PET-OMAD-S (machine-learned potential) predicts that ZrTiSiGe (Pm) has a volume of 16 Å^3/atom.
SevenNet-l3i5 (machine-learned potential) predicts that SnGeS3Se (P1) has a ΔHf of -0.3 eV/atom.